Computed values

SevenNet-0 (machine-learned potential) gives MgHfO₃ (space group R3c, no. 161) an average volume per atom of 11.6 Å³ per atom. LDA predicts that CrSb₂ (space group Pnnm, no. 58) (remark: not the ground state) has an E_form of 0.18 eV per atom. PBEsol predicts that Heusler FeCo2In (space group Fm-3m) (+3% biaxial strain in the (001) plane, other dimensions held) has a mean distance to the closest neighbouring atom of 2.598 Å, a shortest In nearest-neighbour distance of 2.598 Å and a longest center-to-vertex distance in the In coordination polyhedron of 2.598 Å. PBEsol gives AgNbO3 (space group P4/mbm) (-1% biaxial strain in the (001) plane) an E_strained − E_unstrained of 2.993 meV per atom and a ⟨σ∥⟩ (tension positive) of -3.672 GPa. revTPSS gives CSi₃O₈ (space group C2/m, no. 12) a CBM effective mass of 0.64 mₑ. HSE06 gives antiperovskite Sr3SnO (space group Pm-3m) a computed minimum direct energy gap of 0.199 eV. PBE gives RuCo₅ (space group Amm2, no. 38) (-1.5% equibiaxial strain in (100)) a density of states within about 0.2 eV of the Fermi energy of 1.139 states/eV per atom, a spin polarisation of the electronic states near the Fermi level of -13.35 % and a highest spin moment of any atom of 1.653 μB. LDA gives L10 NiFe (space group P4/mmm, no. 123) a density of states within about 0.2 eV of the Fermi energy of 0.668 states/eV per atom, an average vF of 4.337 10⁵ m/s, a spin polarisation of the electronic states near the Fermi level of -18.09 % and a highest spin moment of any atom of 2.412 μB. Measurements on Fe0.5Ni0.5 (alloy, Fm-3m) find an ordered moment of 2.54 μB (single crystal, for Fe, 300 K, disordered, neutron scattering). PBE predicts that a 2D slab of TiSnS₄ has an ionisation energy of 6.32 eV. PBE gives MgPbO₂ (space group P4/nmm, no. 129) a CBM effective mass of 0.32 mₑ. LDA (VWN) predicts that LiHgSn (space group P6₃/mmc, no. 194) (remark: doubtful) has a density of states within about 0.2 eV of the Fermi energy of 0.425 states/eV per atom. PBEsol predicts that Sc₂GaY₂N₅ (space group I4/mmm, no. 139) (uniaxial strain ε = +0.5% along [100]) has a unit cell dimension c of 22.48 Å, a calculated density of 5.474 g/cm^3, a mean distance to the closest neighbouring atom of 2.157 Å, a shortest Ga nearest-neighbour distance of 2.030 Å, a longest center-to-vertex distance in the Ga coordination polyhedron of 2.030 Å and an average lateral strain of -0.095 %. PBEsol predicts that HfZr2Ti2N5 (space group Immm) (+1% biaxial strain in the (001) plane) has an average volume per atom of 10.9 Å³ per atom. PBE gives Hf₈O₁₃ (space group R3̄, no. 148) (-1.6% equibiaxial strain in (101̄0)) (remark: doubtful) a mh* (harmonic average over directions) of 0.599 mₑ and an E_strained − E_unstrained of 5.306 meV per atom. r2SCAN gives PdNiZn₂ (space group Pmmm, no. 47) a density of states within about 0.2 eV of the Fermi energy of 0.268 states/eV per atom and an average vF of 8.142 10⁵ m/s. PET-OMat-S (machine-learned potential) gives Ge₃Sb₄ (space group P6₃/m, no. 176) (remark: without LO-TO splitting) an ω_max(Γ) of 202 cm-1.